- Fe₂CoNi₅ in Pbam, neutral nickel-on-cobalt antisite defect, 32-atom cell: r2SCAN meta-GGA density of states within about 0.4 eV of the Fermi level 0.542 states/eV per atom, spin polarisation near the Fermi level -50.08 %, net spin moment of the cell 44.41 μB, largest spin moment on one atom 3.165 μB
- Ba₄In₂O in P2₁/m, nitrogen-for-oxygen substitution, 1 in 4: HSE12 density of states within about 0.4 eV of the Fermi level 0.533 states/eV per atom
- Sr₂Pt₃AuGe₄ in P4̄m2, indium-for-gold substitution, 1 in 4: GGA-PBEsol density of states within about 0.4 eV of the Fermi level 0.438 states/eV per atom
- Li2Ga22Ge3 in P1, close pair: DFT-LDA (remark: doubtful) density of states within about 0.4 eV of the Fermi level 0.337 states/eV per atom
- MgPd2As in Pnma: HSE12 density of states within about 0.4 eV of the Fermi level 0.222 states/eV per atom
- SnSi6CGe6 in P1: HSE06 hybrid DFT density of states within about 0.4 eV of the Fermi level 0.052 states/eV per atom
- δ3-MoN, lanthanum-for-molybdenum substitution (site 1 of 2), 1 in 16: r2SCAN meta-GGA density of states within about 0.4 eV of the Fermi level 0.413 states/eV per atom
- Sc₃RhAu₂ in P4/mmm, neutral gold-on-rhodium antisite defect, 24-atom cell: HSE06 hybrid DFT density of states within about 0.4 eV of the Fermi level 0.473 states/eV per atom
- ordered LaPd₂Sb₁.₅As₀.₅ in P4̄m2, neutral palladium-on-antimony antisite defect (5-fold site), 30-atom cell: GGA-PBEsol density of states within about 0.4 eV of the Fermi level 0.482 states/eV per atom
- NbWS4 in R3m: vdW-DF3-opt2 density of states within about 0.4 eV of the Fermi level 0.368 states/eV per atom
- C15 RbBi₂, indium-for-bismuth substitution, 1 in 16: r2SCAN meta-GGA (remark: doubtful: the k-mesh, or the interpolation on it, may be too coarse) density of states within about 0.4 eV of the Fermi level 0.309 states/eV per atom
- Mg₂TiIr₅B₂ in P4/mbm, tantalum-for-titanium substitution, 1 in 4: BEEF-vdW density of states within about 0.4 eV of the Fermi level 0.207 states/eV per atom
- C54 TiSi₂ in Fddd, rhodium-for-titanium substitution, 25% Rh: SOGGA density of states within about 0.4 eV of the Fermi level 0.393 states/eV per atom
- Hf₂Rh in Fd3̄m, zirconium-for-hafnium substitution (6-fold site), 1 in 16: HSE06 hybrid DFT density of states within about 0.4 eV of the Fermi level 0.633 states/eV per atom
- Cu₂GeTe₃ in Cm, tin-for-germanium substitution, 1 in 5: r2SCAN meta-GGA density of states within about 0.4 eV of the Fermi level 0.192 states/eV per atom
- PdPtSb₂ in P3̄m1, neutral hydrogen at an interstitial site, 36-atom cell: HSE06 hybrid DFT density of states within about 0.4 eV of the Fermi level 0.374 states/eV per atom
- Ni7Sn in Fm-3m, Mn substituting for Ni (next to 12 Ni), 1 in 28: r2SCAN meta-GGA density of states within about 0.4 eV of the Fermi level 0.925 states/eV per atom, spin polarisation near the Fermi level -58.56 %, largest spin moment on one atom 3.820 μB
- B2 RuAl in Pm3̄m, zirconium-for-aluminum substitution, 1 in 16: GGA-PBEsol density of states within about 0.4 eV of the Fermi level 0.754 states/eV per atom
- ScPd₂Ni in P4/mmm, copper-for-nickel substitution, 12.5% Cu: GGA-PBEsol density of states within about 0.4 eV of the Fermi level 0.827 states/eV per atom, spin polarisation near the Fermi level -14.25 %, largest spin moment on one atom 0.209 μB
- SrY₂Al₉ in R3̄m, neutral aluminum vacancy (site 1 of 3), 48-atom cell: HSEsol density of states within about 0.4 eV of the Fermi level 0.371 states/eV per atom
- V₃SnO₈ in P2: r2SCAN meta-GGA density of states within about 0.4 eV of the Fermi level 0.259 states/eV per atom, spin polarisation near the Fermi level 99.74 %, largest spin moment on one atom 0.992 μB
- Sr₄Cu₃Ga in Pmm2: vdW-DF3-opt1 density of states within about 0.4 eV of the Fermi level 0.677 states/eV per atom
- W2Mo2Ni in P1: BEEF-vdW density of states within about 0.4 eV of the Fermi level 1.039 states/eV per atom
- TiAl₄ in I4/m: WC density of states within about 0.4 eV of the Fermi level 0.633 states/eV per atom
- B8 AlAs, lithium-for-aluminum substitution, 1 in 18: GGA-PBEsol (remark: doubtful) density of states within about 0.4 eV of the Fermi level 0.318 states/eV per atom
- Sc₃RuGa₂AlZn₂ in Amm2: r2SCAN meta-GGA density of states within about 0.4 eV of the Fermi level 0.697 states/eV per atom, shear modulus (Hill average) 44.05 GPa, Young's modulus (Hill average) 115.0 GPa, energy of mixing from Sc3RuGa2Al3 and Sc3RuGa2Zn3 in the P-62m structure -0.162 meV/atom, Poisson's ratio (Hill average) 0.305, longitudinal speed of sound in a polycrystal 5.272 km/s
- Mn₃Si in Fm3̄m, rhodium-for-silicon substitution, 25% Rh: SCAN+rVV10 (remark: doubtful: the cells may be in different spin or electronic states, so their differences needn't come from the stated change) density of states within about 0.4 eV of the Fermi level 0.552 states/eV per atom, spin polarisation near the Fermi level -24.57 %, net spin moment of the cell 37.82 μB, largest spin moment on one atom 3.507 μB
- ZrNi₂Si₂ in I4/mmm, molybdenum-for-zirconium substitution, 1 in 5: HISS density of states within about 0.4 eV of the Fermi level 0.323 states/eV per atom
- MgWRh₆ in P4/mmm: vdW-DF2 density of states within about 0.4 eV of the Fermi level 0.843 states/eV per atom
- LaRh₄Sn₆ in I4̄2m: r2SCAN meta-GGA density of states within about 0.4 eV of the Fermi level 0.402 states/eV per atom
- Sr₂Zn₂HgAl in P6̄m2: HSE06 hybrid DFT density of states within about 0.4 eV of the Fermi level 0.500 states/eV per atom
- CuFe₂S₃ in Pnma: vdW-DF-C09 density of states within about 0.4 eV of the Fermi level 0.686 states/eV per atom